formula, functional, remark, result
one Cd atom on free-standing monolayer 1T-TiS2 with one S vacancy in the upper face, rev-vdW-DF2 on r2SCAN+rVV10 geometries, not checked against measurements, "E_a for penetration of the sheet from above, from the landing site 2.22 eV; energy barrier for penetration through the sheet from below, measured from the landing site 1.44 eV"
one V atom on free-standing monolayer 1H-WSe2 with O in place of one Se of the upper face, r2SCAN+rVV10, "not checked against measurements; the path crosses beside the opening; from below, a trap on the path costs more to leave; assumes that the spin changes freely", "E_a for penetration of the sheet from above, from the landing site 1.83 eV; energy barrier for penetration through the sheet from below, measured from the landing site 1.43 eV"
"1H-MoTe2 monolayer, free-standing, with one top-side Te point vacancy and one V atom", rev-vdW-DF2 on r2SCAN+rVV10 geometries, "not checked against measurements; the top is a crossing of two electronic states; from below, a trap on the path costs more to leave; assumes that the spin changes freely; leaving the opening costs more", "E_a for penetration of the sheet from above, from the landing site 2.99 eV; energy barrier for penetration through the sheet from below, measured from the landing site 0.44 eV"
single Re atom on free-standing graphene with a double vacancy in its 555-777 reconstruction, HSE06+rVV10 on r2SCAN+rVV10 geometries, not checked against measurements, penetration barrier through the sheet from the landing site 1.76 eV
"one B atom on free-standing monolayer h-BN, six-atom hole of one ring", r2SCAN+rVV10, "r2SCAN+rVV10 missed the one such barrier measured; the atom falls into the opening, which then holds it; leaving the opening costs more; changing places with one of the sheet's atoms may be far easier", penetration barrier through the sheet from the landing site 0.00 eV
one Cl atom on free-standing monolayer 1H-MoS2 with one S vacancy in the upper face, rev-vdW-DF2 on r2SCAN+rVV10 geometries, "r2SCAN+rVV10 missed the one such barrier measured; bonds of the sheet break open; new bonds form within the sheet; the guest pulls one of the sheet's atoms from its place; the atom probably desorbs more easily than it passes; partly strain, at r2SCAN+rVV10's lattice constant", "permeation barrier from above, referenced to the landing site 6.46 eV; penetration barrier from the landing site, approaching from below 4.32 eV"
Sc adatom on free-standing 1H-MoTe2 monolayer with a Mo monovacancy, r2SCAN+rVV10, not checked against measurements; a trap on the path costs more to leave; leaving the opening costs more, penetration barrier through the sheet from the landing site 0.18 eV
lone cesium atom on a free-standing one-layer GaSe membrane with one missing Se atom in the top face, rev-vdW-DF2 on r2SCAN+rVV10 geometries, not checked against measurements; may not be converged, "E_a for penetration of the sheet from above, from the landing site 4.49 eV; energy barrier for penetration through the sheet from below, measured from the landing site 4.43 eV"